Within rVV10, a sheet of MnTe2 (P-3m1) (1 layer) is found to have a cleavage energy of 0.48 J/m2.
CsSnSb (C2/m, No. 12) was studied in vdW-DF3-opt1, where its DOS within ~0.2 eV of E_F equals 0.143 states/eV per atom.
A Cd-for-Al substitution in LiHfPtAl (F-43m, No. 216) (1 in every 8 substituted) was studied in optB88-vdW (remark: doubtful: the moment doesn't fit the electron count, so bands are partly filled on this k-mesh), where its total spin moment per cell equals 0.748 μ_B and its maximum spin magnetic moment on a single atom equals 0.065 μ_B.
Within HSE06, an In-for-Mg substitution in BaMgAl3 (I-4m2, No. 119) (1 in every 9 substituted) (remark: doubtful: it includes the strain energy of another functional's geometry) is found to have a substitutional energy of -0.51 eV.
Within r2SCAN+SOC, a Zr-for-Nb substitution in Nb2Zn3Ga (R-3m, No. 166) (1 in every 8 substituted) is found to have a substitutional energy of -0.31 eV.
Within GGA-PBEsol, a Zn-for-Ge substitution (next to 1 Ge, 4 Hf and 4 Ta) in Hf2Ta3Ge4 (P2_1/c, No. 14) (1 in every 16 substituted) is found to have a DOS within ~0.4 eV of E_F of 0.306 states/eV per atom.
Within r2SCAN+rVV10, Pb substituting for Ga in Sr3Ga3Si2SbO14 (P321) (1 in 6) is found to have a total spin moment per cell of 1 μ_B and a maximum spin magnetic moment on a single atom of 0.193 μ_B.
Within r²SCAN, a (11-20) slab of FeCo4Ni3 (R3m, No. 160) (6.1 Å thick layer) is found to have a magnetic moment per atom of 1.63 μB per atom.
Y3Pd2 (P4/mbm, No. 127) was studied in MEAM (force field) (remark: without LO-TO splitting), where its highest phonon wavenumber at q = 0 (without LO–TO splitting) equals 195 cm-1.
A (001) slab of ZrPdSb (Pnma, No. 62) (11.9 Å thick layer) was studied in r²SCAN, where its computed VBM–CBM gap equals 0.00 eV.
Within SevenNet-l3i5 (machine-learned potential), a (100) slab of CsHO (Pnma, No. 62) (11.0 Å thick layer) is found to have a surface energy γ of 0.19 J/m2.
Within r²SCAN, a (110) slab of Ba2Nb2O7 (C2/m, No. 12) (18.6 Å thick layer) is found to have an ionization potential (IP) of 6.35 eV.